First-principles data

wurtzite Al0.67Sc0.33N(0001) thin-film capacitor with its top and bottom Pt(111) electrodes shorted together, 8 cation planes thick, ordered alloy with zigzag chains of the rarer cation, fcc Pt strained to fit the film, abrupt single-domain model, with W in place of the metal of the electrode's first plane at its top interface / RPBE on r2SCAN+rVV10 geometries (remark: not checked against measurements; an electrode reconstructed; such voltages were far off in lab checks, mostly with the wrong sign) / Vbi at D = 0 (top electron barrier minus bottom): -0.81 V
orthorhombic (Pca2_1) Hf0.5Zr0.5O2(001) ferroelectric capacitor with Mo(110) electrodes at zero bias, 8 cation planes thick, ordered alloy, bcc Mo strained to fit the film, abrupt single-domain model, polarization counted from cubic fluorite, with Zr in place of all the outermost cations at its top interface / r2SCAN+rVV10 (remark: not checked against measurements; such voltages were far off in lab checks, mostly with the wrong sign) / Vbi at D = 0 (top electron barrier minus bottom): 0.40 V
(001)-oriented polar orthorhombic Hf0.5Zr0.5O2 film (space group Pca2_1) between two short-circuited RuAl(110) electrodes, 8 cation planes thick, ordered alloy, CsCl-type RuAl strained to fit the film, abrupt single-domain model, polarization counted from cubic fluorite, with 1/2 F added for each outermost cation at its top interface / RPBE on r2SCAN+rVV10 geometries (remark: not checked against measurements; such voltages were far off in lab checks, mostly with the wrong sign) / Vbi at D = 0 (top electron barrier minus bottom): 0.13 V